Relaxed structures from a DFT study of interstitial Li at the perfect screw dislocation in InP (F-43m)

They can include metastable forms and reference structures, such as a clean host or a free molecule. Learned potentials proposed many of the starting structures, and made any amorphous part.

The defect in the dipole's cell (In288LiP288, charge +1), relaxed in r2SCAN:
577
Lattice="22.1075 -20.4519 2.0873 21.4886 20.4519 -2.0897 0 0 16.707" pbc="T T T"
In 31.32 10.653 -1.013
P 14.4 9.719 -0.795
P 28.898 9.849 -0.794
In 14.391 7.164 -0.704
P 26.492 6.428 -0.605
P 21.65 9.805 -0.57
In 16.805 10.589 -0.637
In 24.057 10.678 -0.612
P 16.805 13.146 -0.604
In 26.461 14.108 -0.635
P 19.253 6.376 -0.544
In 21.658 7.249 -0.524
P 24.052 13.235 -0.539
In 19.208 14.022 -0.509
In 19.277 3.824 -0.385
P 19.189 16.575 -0.346
In 21.587 17.462 -0.324
In 42.378 0.418 0.027
P 21.499 20.007 -0.024
In 6.023 0.5 0.108
In 31.253 0.543 0.163
P 26.75 -3.802 0.411
In 14.699 -3.071 0.413
P 5.918 3.038 0.417
In 37.418 3.749 0.448
In 29.162 -2.929 0.509
P 35.015 2.824 0.625
P 12.348 -4.043 0.739
In 8.326 3.85 0.679
In 12.286 -6.559 0.822
P 8.329 6.417 0.784
P 31.631 -7.218 0.86
In 32.556 7.236 0.925
P 10.749 9.777 1.019
P 32.554 9.794 1.035
In 10.746 7.212 1.132
P 9.838 -7.244 1.189
In 34.028 -6.375 1.236
P 33.992 -3.779 1.336
In 30.111 3.957 1.304
P 30.119 6.491 1.251
In 13.172 10.586 1.251
In 27.691 10.703 1.326
P 13.229 2.891 1.379
P 15.617 6.337 1.42
P 27.698 13.264 1.417
P 11.149 -0.611 1.522
In 18.025 7.202 1.528
In 25.279 7.284 1.487
P 18.02 9.76 1.467
P 25.28 9.84 1.465
In 20.426 10.633 1.52
In 15.582 13.997 1.469
P 4.944 -3.785 1.645
In 36.433 -3.039 1.634
In 7.34 -2.872 1.568
P 27.735 3.013 1.621
In 15.626 3.779 1.582
P 22.876 6.406 1.572
P 20.418 13.189 1.577
In 22.823 14.064 1.569
P 20.489 2.965 1.734
In 22.885 3.85 1.723
P 22.792 16.616 1.747
P 36.257 -0.491 1.972
In 13.458 0.384 2.003
In 27.699 0.448 1.972
P 18.199 -0.467 2.111
P 25.329 -0.42 2.059
In 20.589 0.421 2.058
In 38.696 0.382 2.088
In 2.387 0.458 2.084
P 7.237 -0.353 2.174
P 20.81 -17.486 2.405
In 23.212 -16.598 2.413
P 23.098 -3.838 2.39
In 18.282 -3.015 2.385
In 25.498 -2.956 2.446
P 15.883 -3.892 2.527
P 38.655 2.922 2.501
In 4.72 3.879 2.523
P 23.183 -14.044 2.567
In 18.335 -13.259 2.608
In 25.591 -13.175 2.646
In 20.738 -9.824 2.615
P 20.726 -7.267 2.559
In 23.133 -6.391 2.568
P 15.922 -14.138 2.714
P 18.328 -10.7 2.669
P 25.589 -10.614 2.672
P 28.003 -7.18 2.723
In 15.896 -6.445 2.666
P 30.462 -3.759 2.708
In 11.037 -3.015 2.698
In 27.998 -9.74 2.815
P 9.552 3.126 2.839
In 33.791 3.764 2.812
In 13.49 -9.851 2.887
P 13.49 -7.3 2.924
In 30.425 -6.335 2.907
P 33.79 6.334 2.951
In 9.484 0.591 3.09
In 31.283 0.554 3.111
In 31.332 10.679 3.154
P 35.284 -7.308 3.302
In 8.626 -6.325 3.321
P 31.355 3.096 3.345
P 11.984 6.347 3.271
In 11.988 3.776 3.392
In 28.89 7.302 3.362
P 14.382 9.761 3.385
P 28.912 9.854 3.398
P 8.664 -3.754 3.519
In 32.835 -3.028 3.526
In 14.393 7.198 3.475
In 16.797 10.604 3.539
In 26.457 14.103 3.533
P 19.242 6.357 3.633
P 26.495 6.435 3.574
In 21.645 7.238 3.65
P 21.645 9.795 3.606
In 24.051 10.671 3.563
P 16.791 13.164 3.572
P 24.051 13.226 3.636
P 37.682 -3.898 3.696
P 16.851 2.919 3.718
In 26.498 3.877 3.682
In 19.198 14.033 3.669
In 40.081 -3.02 3.837
In 3.703 -2.949 3.779
P 24.105 3.002 3.824
In 19.257 3.8 3.795
P 19.168 16.589 3.835
In 21.57 17.472 3.859
P 29.034 -0.363 4.044
P 40 -0.469 4.111
In 16.893 0.382 4.135
In 24.178 0.454 4.138
P 14.455 -0.487 4.249
P 3.535 -0.415 4.164
P 21.804 -0.444 4.159
In 35.259 0.36 4.218
In 42.393 0.419 4.163
In 5.907 0.458 4.249
P 21.463 20.018 4.165
P 24.427 -17.45 4.482
In 19.577 -16.65 4.515
P 19.496 -3.874 4.482
In 21.894 -2.99 4.46
In 19.521 -6.426 4.645
P 26.738 -3.787 4.582
In 14.634 -3.031 4.588
P 5.944 3.02 4.596
In 37.446 3.777 4.642
P 19.551 -14.092 4.682
P 26.802 -14.019 4.74
In 21.961 -13.211 4.661
P 21.955 -10.653 4.706
In 24.366 -9.78 4.747
P 17.116 -7.301 4.739
P 24.358 -7.22 4.676
In 29.136 -2.887 4.659
P 32.945 -0.615 4.704
In 14.719 -13.278 4.835
In 17.124 -9.855 4.771
In 26.768 -6.347 4.776
P 35.045 2.882 4.818
In 29.211 -13.169 4.926
P 14.716 -10.727 4.929
P 29.208 -10.613 4.92
P 12.193 -3.775 4.888
In 8.326 3.966 4.901
P 31.635 -7.249 5.039
In 12.232 -6.366 4.989
P 8.316 6.498 4.975
In 32.562 7.232 5.063
In 31.629 -9.809 5.153
P 10.752 9.791 5.199
P 32.548 9.785 5.201
In 10.754 7.228 5.307
P 9.833 -7.211 5.369
In 34.082 -6.566 5.405
P 30.121 6.392 5.44
P 34.144 -4.045 5.489
In 30.08 3.771 5.456
In 13.172 10.593 5.467
In 27.671 10.713 5.495
P 13.212 2.828 5.59
P 15.608 6.315 5.59
P 18.018 9.755 5.635
P 25.271 9.834 5.642
P 27.677 13.263 5.596
In 7.365 -2.919 5.717
P 22.865 6.405 5.746
In 18.016 7.194 5.702
In 25.265 7.279 5.662
In 20.425 10.632 5.693
P 20.423 13.19 5.746
In 15.582 13.988 5.665
In 22.829 14.07 5.74
P 4.953 -3.798 5.814
In 36.499 -3.084 5.81
P 27.684 3.017 5.792
In 15.612 3.75 5.768
P 20.492 2.965 5.907
In 22.889 3.851 5.895
P 22.807 16.625 5.912
In 9.46 0.554 6.041
In 27.81 0.476 6.109
P 18.192 -0.48 6.206
P 36.571 -0.541 6.176
P 25.412 -0.404 6.238
In 20.573 0.417 6.196
P 7.121 -0.414 6.3
In 38.905 0.396 6.269
In 2.37 0.456 6.296
In 13.354 0.347 6.435
In 18.267 -3.023 6.543
P 20.806 -17.488 6.575
In 23.207 -16.605 6.583
P 23.113 -3.829 6.578
In 25.514 -2.942 6.633
P 23.183 -14.049 6.74
P 20.733 -7.259 6.744
In 23.141 -6.385 6.749
P 15.87 -3.908 6.658
P 38.689 2.924 6.677
In 4.715 3.878 6.673
In 18.339 -13.245 6.79
In 25.591 -13.175 6.823
P 25.583 -10.618 6.847
In 20.743 -9.816 6.796
In 15.891 -6.46 6.824
P 30.41 -3.795 6.847
P 15.923 -14.116 6.907
P 18.331 -10.688 6.854
P 27.989 -7.204 6.892
In 13.485 -9.858 7.017
In 27.996 -9.764 6.986
P 13.476 -7.304 7.019
P 32.943 -0.6 6.967
P 9.542 2.988 6.969
In 33.804 3.734 6.999
In 30.404 -6.357 7.07
In 11.042 -3.124 7.13
P 33.751 6.346 7.159
In 31.321 10.656 7.329
In 32.836 -3.124 7.448
P 11.969 6.34 7.443
In 8.605 -6.345 7.511
In 11.939 3.775 7.543
Li 31.341 5.528 7.486
In 28.839 7.334 7.532
P 35.277 -7.302 7.559
P 11.149 -0.61 7.612
P 31.339 3.008 7.576
In 14.392 7.163 7.649
P 14.4 9.719 7.558
P 28.895 9.867 7.558
P 8.614 -3.79 7.732
In 16.805 10.589 7.717
In 24.053 10.682 7.741
In 26.458 14.114 7.718
P 19.25 6.376 7.81
P 26.473 6.425 7.75
In 21.653 7.25 7.83
P 21.647 9.806 7.784
P 16.806 13.146 7.75
P 24.05 13.238 7.815
In 19.208 14.022 7.844
P 37.673 -3.909 7.92
In 3.72 -2.934 7.947
P 16.883 2.934 7.899
In 26.497 3.868 7.896
In 40.069 -3.025 8.035
P 24.1 3 8.002
In 19.278 3.823 7.969
P 19.189 16.576 8.008
In 21.587 17.462 8.03
In 35.161 0.324 8.144
P 3.622 -0.397 8.339
P 21.768 -0.436 8.324
P 28.924 -0.41 8.273
In 17.099 0.407 8.307
In 24.16 0.45 8.281
P 21.499 20.007 8.33
P 14.768 -0.531 8.4
P 39.995 -0.481 8.372
In 42.379 0.418 8.38
In 6.023 0.501 8.461
In 21.876 -2.983 8.631
In 31.266 0.538 8.571
P 24.418 -17.447 8.66
In 19.598 -16.633 8.695
P 19.475 -3.865 8.654
In 21.972 -13.208 8.834
In 19.508 -6.421 8.821
P 26.752 -3.799 8.765
In 14.7 -3.071 8.766
P 5.918 3.038 8.77
In 37.423 3.743 8.803
P 19.563 -14.082 8.856
P 26.805 -14.017 8.917
P 21.961 -10.652 8.882
In 24.37 -9.781 8.925
P 17.098 -7.29 8.918
P 24.362 -7.224 8.855
In 29.164 -2.925 8.861
In 14.716 -13.249 9.024
In 17.11 -9.848 8.951
In 26.772 -6.356 8.953
P 35.018 2.816 8.989
In 8.326 3.85 9.033
In 29.208 -13.145 9.136
P 14.684 -10.691 9.108
P 29.214 -10.59 9.109
P 12.348 -4.042 9.092
P 8.329 6.417 9.137
P 31.631 -7.216 9.213
In 12.288 -6.558 9.173
In 31.641 -9.787 9.335
In 32.617 7.325 9.378
P 10.75 9.777 9.372
P 32.559 9.852 9.399
P 9.839 -7.243 9.539
In 10.747 7.212 9.485
In 34.029 -6.373 9.588
P 30.148 6.49 9.581
In 13.173 10.585 9.603
P 33.993 -3.776 9.687
P 13.23 2.891 9.732
In 30.082 3.921 9.731
In 27.683 10.712 9.684
P 15.616 6.338 9.774
In 25.268 7.287 9.847
P 18.02 9.76 9.821
P 25.276 9.842 9.818
P 27.696 13.27 9.77
In 15.582 13.997 9.823
In 7.341 -2.872 9.92
P 11.149 -0.611 9.874
In 15.626 3.779 9.936
P 22.869 6.405 9.925
In 18.024 7.202 9.882
In 20.425 10.633 9.875
P 20.418 13.189 9.931
In 22.822 14.065 9.923
P 4.944 -3.782 9.999
In 36.434 -3.04 9.99
P 27.712 3.005 9.981
P 20.492 2.966 10.088
In 22.889 3.849 10.079
P 22.792 16.617 10.101
P 36.259 -0.492 10.331
In 27.698 0.435 10.328
P 25.326 -0.421 10.414
In 13.458 0.384 10.357
In 20.59 0.422 10.412
In 38.698 0.382 10.442
In 2.387 0.458 10.437
P 18.2 -0.465 10.464
P 7.237 -0.353 10.527
P 23.098 -3.838 10.744
In 18.285 -3.012 10.739
P 20.81 -17.486 10.759
In 23.211 -16.598 10.767
In 25.498 -2.958 10.801
P 23.182 -14.044 10.919
P 20.726 -7.267 10.913
In 23.133 -6.392 10.921
P 15.886 -3.887 10.88
P 38.653 2.922 10.859
In 4.72 3.879 10.876
In 18.333 -13.259 10.96
In 25.591 -13.174 10.999
P 18.326 -10.7 11.023
P 25.589 -10.614 11.025
In 20.737 -9.824 10.969
In 15.902 -6.438 11.02
P 15.915 -14.142 11.071
P 28.004 -7.179 11.076
P 30.462 -3.757 11.061
In 11.038 -3.014 11.051
In 13.51 -9.832 11.247
In 27.998 -9.739 11.168
P 9.553 3.126 11.193
In 33.796 3.77 11.18
P 13.495 -7.285 11.278
In 30.426 -6.334 11.26
In 9.484 0.591 11.444
P 33.811 6.34 11.353
In 31.275 0.586 11.522
In 31.327 10.696 11.536
P 11.984 6.347 11.625
P 35.285 -7.309 11.653
In 8.626 -6.323 11.674
In 11.988 3.776 11.745
P 14.382 9.761 11.739
P 28.912 9.851 11.74
P 31.363 3.122 11.755
In 14.393 7.198 11.829
In 28.899 7.298 11.751
P 8.664 -3.753 11.871
In 32.838 -3.033 11.879
P 26.498 6.435 11.919
In 16.797 10.604 11.893
In 24.05 10.671 11.921
P 16.791 13.163 11.926
In 26.457 14.102 11.89
P 19.241 6.357 11.988
In 21.645 7.238 12.007
P 21.645 9.795 11.96
P 24.05 13.226 11.99
In 19.198 14.033 12.023
P 37.683 -3.898 12.051
In 3.703 -2.948 12.134
P 16.851 2.92 12.072
In 19.258 3.8 12.149
In 26.503 3.879 12.062
In 40.082 -3.019 12.191
P 24.109 3.002 12.181
P 19.168 16.589 12.189
In 21.57 17.472 12.213
P 29.028 -0.363 12.405
P 40.001 -0.469 12.465
P 3.535 -0.415 12.518
P 21.804 -0.443 12.512
In 16.893 0.384 12.489
In 42.394 0.419 12.517
In 24.179 0.456 12.495
P 21.463 20.018 12.519
P 14.455 -0.485 12.603
In 35.264 0.379 12.575
In 5.907 0.459 12.602
P 24.427 -17.45 12.836
P 19.498 -3.872 12.836
In 21.895 -2.989 12.815
In 19.576 -16.65 12.869
P 26.74 -3.785 12.937
In 14.635 -3.028 12.942
P 5.943 3.02 12.949
P 19.552 -14.092 13.033
In 21.962 -13.211 13.012
P 24.359 -7.219 13.029
In 19.524 -6.425 13
In 29.14 -2.889 13.017
In 37.435 3.778 13
P 26.802 -14.019 13.093
P 21.955 -10.653 13.059
In 17.129 -9.852 13.128
In 24.367 -9.779 13.1
P 17.119 -7.298 13.093
In 26.769 -6.346 13.13
P 32.957 -0.622 13.056
In 14.738 -13.273 13.205
P 12.193 -3.771 13.243
P 35.033 2.891 13.195
In 29.21 -13.169 13.279
P 14.721 -10.722 13.288
P 29.208 -10.613 13.273
In 12.234 -6.36 13.347
In 8.326 3.966 13.254
P 8.315 6.498 13.328
P 31.635 -7.25 13.392
In 31.629 -9.81 13.506
In 32.548 7.227 13.472
P 10.752 9.791 13.552
P 32.551 9.787 13.564
P 9.832 -7.198 13.727
In 10.754 7.228 13.661
In 34.083 -6.571 13.757
P 34.146 -4.051 13.84
P 30.132 6.416 13.792
In 13.172 10.592 13.821
P 13.212 2.828 13.943
In 30.115 3.85 13.907
P 15.608 6.315 13.944
In 27.679 10.702 13.854
P 27.678 13.255 13.949
In 25.276 7.275 14.021
P 18.018 9.755 13.989
P 25.274 9.831 13.994
In 20.425 10.632 14.048
In 15.581 13.988 14.018
In 7.365 -2.919 14.071
In 15.611 3.75 14.121
P 22.872 6.405 14.099
In 18.017 7.194 14.057
P 20.423 13.19 14.1
In 22.829 14.069 14.095
P 4.953 -3.798 14.169
In 36.498 -3.08 14.164
P 27.711 3.035 14.159
P 20.493 2.965 14.26
In 22.89 3.852 14.251
P 22.807 16.624 14.266
In 9.46 0.554 14.395
P 36.571 -0.537 14.53
In 20.573 0.418 14.55
In 27.811 0.494 14.47
P 18.192 -0.479 14.56
P 25.414 -0.398 14.592
In 38.904 0.398 14.623
P 7.121 -0.413 14.654
In 2.37 0.456 14.651
In 13.354 0.347 14.789
P 20.805 -17.488 14.929
In 23.207 -16.605 14.937
P 23.115 -3.827 14.932
In 18.267 -3.022 14.897
P 15.871 -3.907 15.012
In 25.516 -2.938 14.988
P 38.689 2.926 15.031
In 4.715 3.878 15.027
P 23.183 -14.049 15.092
In 18.349 -13.244 15.144
P 20.735 -7.257 15.098
In 23.143 -6.383 15.103
In 25.59 -13.176 15.176
P 18.336 -10.687 15.209
P 25.583 -10.619 15.2
In 20.746 -9.814 15.151
P 27.988 -7.205 15.246
In 15.893 -6.459 15.179
P 30.411 -3.8 15.203
P 15.94 -14.116 15.269
In 27.996 -9.765 15.34
P 32.95 -0.62 15.315
P 9.542 2.988 15.322
In 13.486 -9.856 15.381
P 13.478 -7.302 15.374
In 30.403 -6.361 15.423
In 33.744 3.779 15.382
In 11.042 -3.123 15.485
P 33.774 6.346 15.502
In 32.839 -3.138 15.802
P 11.969 6.341 15.797
P 35.276 -7.303 15.913
In 8.602 -6.341 15.872
In 11.939 3.775 15.897
In 28.889 7.3 15.885
P 11.149 -0.609 15.966
P 31.346 2.985 15.956
P 8.612 -3.787 16.088
P 37.672 -3.909 16.272
In 3.72 -2.935 16.302
P 16.883 2.934 16.252
In 26.499 3.871 16.254
In 40.068 -3.025 16.388
P 24.1 3.001 16.356
In 35.155 0.336 16.493
P 28.914 -0.42 16.627
In 24.16 0.452 16.636
P 39.995 -0.481 16.726
P 3.623 -0.397 16.693
P 21.768 -0.436 16.678
In 17.099 0.406 16.661
P 14.768 -0.532 16.754
P 24.418 -17.447 17.013
In 19.597 -16.633 17.049
P 19.475 -3.864 17.008
In 21.876 -2.982 16.985
P 19.568 -14.081 17.212
In 21.975 -13.208 17.189
P 21.962 -10.652 17.237
P 24.361 -7.225 17.208
In 19.509 -6.419 17.175
P 26.804 -14.017 17.271
In 17.111 -9.847 17.305
In 24.371 -9.781 17.279
P 17.1 -7.289 17.272
In 26.771 -6.357 17.307
In 14.703 -13.255 17.376
In 29.207 -13.146 17.49
P 14.692 -10.693 17.463
P 29.213 -10.591 17.462
In 31.64 -9.788 17.688
